Calculated properties

crystal; space group; functional; calculated band gap [eV]
BaSrMg2In6; C222; MS0; 0.00